First-principles data

compound & system & method & conductivity mass with 10¹⁸ electrons per cm³ at 300 K [mₑ] & complexity factor with 10¹⁸ electrons per cm³ at 300 K & peak power factor with electrons at 300 K for 10 fs along the best axis [μW/(cm K²)] & conductivity mass with 10¹⁸ holes per cm³ at 300 K [mₑ] & complexity factor with 10¹⁸ holes per cm³ at 300 K & peak power factor with holes at 300 K for 10 fs along the best axis [μW/(cm K²)] \\
\hline
chalcopyrite ZnSnP2 & temperature: 300, doping: 18 & DFT (r2SCAN) & 0.12 & 1.1 & 22.2 & 0.47 & 3.9 & 14.8 \\